First-principles data

crystal; space group; method; result
tetragonal Ni9GaAs2 (nickel gallium arsenide); P4/mmm, #123; r2SCAN meta-GGA; "interband ε2 at 0.5 eV 39; interband ε2 at 0.75 eV 34; interband ε2 at 1 eV 50; interband ε2 at 1.25 eV 72; interband ε2 at 1.5 eV 60; interband ε2 at 2 eV 25"
cubic In7Sb (indium antimonide); Fm-3m, #225; r2SCAN meta-GGA; "interband ε2 at 0.5 eV 255; interband ε2 at 0.75 eV 125; interband ε2 at 1 eV 77; interband ε2 at 1.25 eV 50; interband ε2 at 1.5 eV 37; interband ε2 at 2 eV 22"
Sr4CuIn3; Pmm2; r2SCAN meta-GGA; "interband ε2 at 3 eV 6.8; interband ε2 at 5 eV 4.0"
orthorhombic intermetallic MgAg3Sn; Cmcm, #63; r2SCAN meta-GGA; "interband ε2 at 0.5 eV 72; interband ε2 at 0.75 eV 53; interband ε2 at 1 eV 33; interband ε2 at 1.25 eV 26; interband ε2 at 1.5 eV 25; interband ε2 at 2 eV 18"
tetragonal intermetallic Ta3Mn4Al; P4/mmm, #123; r2SCAN meta-GGA; "interband ε2 at 3 eV 21; interband ε2 at 5 eV 13"
Y2MgPt4Ge3; P-4m2; r2SCAN meta-GGA; "interband ε2 at 3 eV 11; interband ε2 at 5 eV 7.1"
hexagonal intermetallic AgZn3Ga3; P6_3/m, #176; r2SCAN meta-GGA; "interband ε2 at 3 eV 6.5; interband ε2 at 5 eV 1.6"
tetragonal intermetallic Ca2Ir4InSn3; P-4m2, #115; r2SCAN meta-GGA; "interband ε2 at 0.5 eV 74; interband ε2 at 0.75 eV 49; interband ε2 at 1 eV 33; interband ε2 at 1.25 eV 28; interband ε2 at 1.5 eV 23; interband ε2 at 2 eV 17"
monoclinic intermetallic Sr3Pd2Ag4; C2/m, #12; r2SCAN meta-GGA; "interband ε2 at 3 eV 6.6; interband ε2 at 5 eV 2.7"
tetragonal intermetallic Mn2FePt; I-4m2, #119; r2SCAN meta-GGA; "interband ε2 at 0.5 eV 16; interband ε2 at 0.75 eV 25; interband ε2 at 1 eV 30; interband ε2 at 1.25 eV 27; interband ε2 at 1.5 eV 23; interband ε2 at 2 eV 23"
Ba2CuAu6Si; R-3m; r2SCAN meta-GGA; "interband ε2 at 0.5 eV 43; interband ε2 at 0.75 eV 31; interband ε2 at 1 eV 26; interband ε2 at 1.25 eV 20; interband ε2 at 1.5 eV 17; interband ε2 at 2 eV 11"
La2AlSb4; P-4m2; r2SCAN+rVV10; "interband ε2 at 0.5 eV 25; interband ε2 at 0.75 eV 23; interband ε2 at 1 eV 13; interband ε2 at 1.25 eV 11; interband ε2 at 1.5 eV 8.7; interband ε2 at 2 eV 11"